* MgScNiCu (space group F-43m), (110) surface plane, d_slab = 6.6 Å: r²SCAN+rVV10 density of states N(E) averaged over approximately EF ± 0.2 eV 0.730 states/eV per atom